When KSnVCl6 in P312 is calculated with r2SCAN+U+rVV10, the other spins edge below the valence band top is 0.51 eV and the other spins edge above the conduction band bottom is 1.49 eV.
When Ti3V2Sb(PO4)6 in R3 is calculated with r2SCAN+U, the other spins edge below the valence band top is 0.27 eV and the other spins edge above the conduction band bottom is 0.04 eV.
When BiMn3(BO3)4 in C2 is calculated with r2SCAN+U, the other spins edge below the valence band top is 0.07 eV and the other spins edge above the conduction band bottom is 0.01 eV.
When Na2NpO3 in C2/m is calculated with r2SCAN+U, the other spins edge below the valence band top is 1.88 eV and the other spins edge above the conduction band bottom is 0.50 eV.
When EuYCuSeS2 in Cmcm is calculated with r²SCAN, the other spins edge below the valence band top is 1.22 eV and the other spins edge above the conduction band bottom is 0.05 eV.
We ran r²SCAN on K5AmO6 in C2/m and found that its other spins edge below the valence band top is 1.02 eV and its other spins edge above the conduction band bottom is 0.93 eV.
We ran r²SCAN on K4TcO5 in I4 and found that its other spins edge below the valence band top is 1.45 eV and its other spins edge above the conduction band bottom is 0.32 eV.
When LiTiCoH6 in F-43m is calculated with r²SCAN, the other spins edge below the valence band top is 2.45 eV and the other spins edge above the conduction band bottom is 0.08 eV.
We ran r²SCAN on Sr3CaRhO6 in R-3c and found that its other spins edge below the valence band top is 0.17 eV and its other spins edge above the conduction band bottom is 2.37 eV.
We ran r2SCAN+rVV10 on Eu(NH3)2(BH4)2 in Pbcn and found that its other spins edge below the valence band top is 4.70 eV and its other spins edge above the conduction band bottom is 0.11 eV.
When CaMnAmTiO6 in Pc is calculated with r2SCAN+U, the other spins edge below the valence band top is 0.40 eV and the other spins edge above the conduction band bottom is 0.32 eV.
We ran r²SCAN on Li3IrF7 in Cm and found that its other spins edge below the valence band top is 0.31 eV and its other spins edge above the conduction band bottom is 2.67 eV.